## Cs2GeSe3 [C2/m, no. 12], (0 0 1) slab, outermost layer Se, subsurface Cs
r2SCAN+rVV10 results
mean tensile surface stress (τ11 + τ22)/2: 0.2 N/m

## Zn3Zr3C [Fd-3m, no. 227], (1 1 1) slab, outermost layer Zn3C, subsurface Zn
DFT (r2SCAN) results
work function φ: 4.6 eV

## CaGaN [P4/nmm], (100) surface, ending in half a plane of CaGaN over CaGaN
DFT (r2SCAN) results
work function φ: 3.2 eV

## Bi2OS2 [P4/nmm, no. 129], oxygen vacancy defect
hybrid DFT (HSE06) results
remark: further charges may be stable
(+/2+) charge transition level above the VBM: 1.28 eV
(+/2+) charge transition level below the CBM: 0.00 eV
(0/+) charge transition level above the VBM: 1.28 eV
(0/+) charge transition level below the CBM: 0.00 eV

## diamond cubic Si [Fd-3m], Bi on Si's site next to S on Si's site
hybrid DFT (HSE06) results
remark: shallow levels aren't counted
most positive stable charge state: 1 e
most negative stable charge state: 0 e

## Al2Ba3F12 [Pnnm, no. 58], oxygen-for-fluorine substitution, site 4f at 0 0.5 0.37
r2SCAN with HSE06 band edges results
(0/+) charge transition level above the VBM: 0.45 eV
(0/+) charge transition level below the CBM: 8.77 eV
(-/0) charge transition level above the VBM: 3.14 eV
(-/0) charge transition level below the CBM: 6.07 eV

## Sc0.5Gd0.5AlO3 [Pnma, no. 62], random alloy
DFT (r2SCAN) results
ΔEf: -3.5 eV atom⁻¹

## K2NiF4-type Ca2SiO4 [I4/mmm], Cl on O's site, site 4e at 0 0 0.16, in the growth that favours it most
r2SCAN with HSE06 band edges results
defect formation energy at mid-gap: 2.33 eV